Within PBEsol, the (001) surface plane of V₂Pt (I4/mmm) (11.8 Å slab) is found to have a density of states within about 0.2 eV of the Fermi level of 1.434 states/eV per atom.
Within HSE06, the (10-10) surface of MgAu4Zn2Al (R-3m) (6.5 Å film) is found to have a density of states within about 0.2 eV of the Fermi level of 0.302 states/eV per atom.
Within r2SCAN+rVV10, the (110) surface plane of Sc₄FeGa₃ (P4/mmm) (11.3 Å slab) is found to have a density of states within about 0.2 eV of the Fermi level of 0.682 states/eV per atom.
MoAlSb (I4mm) was studied in r2SCAN-L, where its density of states within about 0.2 eV of the Fermi level equals 0.103 states/eV per atom.
Within HSE06, the (110) surface of Pd5CuIn4 (P4/mmm) (9.1 Å film) (remark: doubtful) is found to have a density of states within about 0.2 eV of the Fermi level of 0.366 states/eV per atom.
The (010) surface plane of Cu₂Ni₃Sn₂ (Cm) (9.7 Å slab) was studied in HSE06, where its density of states within about 0.2 eV of the Fermi level equals 0.388 states/eV per atom.
The (100) surface plane of FeIr₂ (C2/m) (18.6 Å slab) was studied in HSE12s (remark: not the ground state), where its density of states within about 0.2 eV of the Fermi level equals 0.496 states/eV per atom, its spin polarisation near the Fermi level equals -11.59 % and its largest spin moment on one atom equals 3.728 μB.
The (110) surface plane of Ru₂PtCuAl₂ (P4/mmm) (4.3 Å slab) was studied in r2SCAN+rVV10+SOC (remark: doubtful), where its density of states within about 0.2 eV of the Fermi level equals 0.754 states/eV per atom.